DFT results

wurtzite zinc oxide, N_O–V_O, charge +2, Cs symmetry by PBEsol at r2SCAN's lattice → average distance between the defect N atom and 2 neighboring Zn atoms 1.888 Å